Computed values

## LiAgBa2F6 (space group Fm-3m, no. 225)
DFT-PBE results
remark: doubtful: the cell and its end members may not have kept one structure
energy of mixing from LiBaF3 and AgBaF3 in the Pm-3m structure: -21.39 meV/atom